At the PET-OMAD-S (machine-learned potential) level, Sr2Ag2Pd2ZnGe3 [P2] (2/2 superlattice) shows a bulk modulus B of 76 GPa.

At the PET-OMat-S (machine-learned potential) level, Nb6GeSb [Pm-3] (1 + 1 superlattice) shows a bulk modulus B of 162 GPa.

According to GGA-PBEsol, PtAuNiGa [P4/nmm] (1/1 superlattice) has a bulk modulus B of 196 GPa.

According to GGA-PBEsol, NaAgCdSe2 [P3m1] has a bulk modulus B of 34 GPa.

At the GGA-PBEsol level, Zn2Cd2SeTe3 [R3m] (2/2 superlattice) shows a bulk modulus B of 48 GPa.

Experimentally, MgO (Fm-3m) has a bulk modulus of 162 GPa (300 K). According to rigid-ion Morse (force field), wurtzite MgO has a bulk modulus B of 115 GPa.

According to PET-OMat-S (machine-learned potential), TaMnO2F4 [P4/mmm] (1/1 superlattice) has a bulk modulus B of 115 GPa.

According to r²SCAN, MgAsP [C222] (2 + 2 superlattice) has a bulk modulus B of 47 GPa.

At the MACE-MPA-0 (machine-learned potential) level, Zr2Ta2FeCo [P422] (2/2 superlattice) shows a bulk modulus B of 160 GPa.

According to PET-MAD-S 1.6 (machine-learned potential), Pb3Se2I2 [C2/m] has a bulk modulus B of 16 GPa.

According to MACE-MPA-0 (machine-learned potential), NbWB4 [R3m] (1/1 superlattice) has a bulk modulus B of 306 GPa.

At the PET-OMat-S (machine-learned potential) level, IrRhSi2 [Pmn21] (2 + 2 superlattice) shows a bulk modulus B of 201 GPa.